{"compound": "NaPaN₂", "space_group": "R3̄m", "method": "r2SCAN shifted to the HSE06 gap with spin–orbit coupling", "lowest photon energy with direct absorption coefficient α_dir ≥ 1 μm⁻¹ [eV]": 3.55, "calculated offset of the absorption onset above the band gap [eV]": 0.36, "lowest photon energy with direct absorption coefficient α_dir ≥ 10 μm⁻¹ [eV]": 3.84, "optical absorption coefficient for vertical transitions at a wavelength of 589 nm [per μm]": 0.00, "ideal PCE at 0.5 μm absorber thickness (direct transitions only) [%]": 1.1}
{"compound": "Ti₃VGa₂", "space_group": "P3̄m1", "method": "r²SCAN", "perceptual lightness L*": 78, "color coordinate a*": 0.00, "CIELAB b*": 0.00, "CIELAB chroma C*": 1}
{"compound": "Ba₆As₂PCl₃", "space_group": "C2/m", "method": "HSE06", "calculated lowest direct bandgap [eV]": 1.76, "bandgap calculated with spin–orbit coupling (SOC) [eV]": 1.71}
{"compound": "Y₃RhIn₂Al₃", "space_group": "P6̄2m", "method": "r²SCAN", "DOS at E_F [per eV per atom]": 0.32}
{"compound": "Ta₆Zn₇", "space_group": "R3̄m", "method": "r²SCAN", "shortest Zn–Zn bond length [Å]": 2.47, "shortest Ta–Ta bond length [Å]": 2.49, "nearest-neighbour bond length d(Ta–Zn) [Å]": 2.80}
{"compound": "V₂Ga₅", "space_group": "P4/mbm", "method": "r²SCAN", "average V Bader charge [e]": 0.78, "average Ga Bader charge [e]": -0.31}
{"compound": "orthorhombic La₂CoO₄", "method": "r2SCAN+U", "main component V_zz of the EFG tensor at La [×10²¹ V/m²]": -15.1, "asymmetry parameter η of the La EFG tensor": 0.29, "La quadrupolar coupling constant C_Q (absolute value) [MHz]": 75.2, "highest La NQR frequency [MHz]": 16.0, "main component V_zz of the EFG tensor at Co [×10²¹ V/m²]": -10.5, "asymmetry parameter η of the Co EFG tensor": 0.21}
{"compound": "MnSn₂F₁₁", "space_group": "C2", "method": "r2SCAN+U", "average Mn Bader charge [e]": 2.12, "average Sn Bader charge [e]": 2.88, "average F Bader charge [e]": -0.72}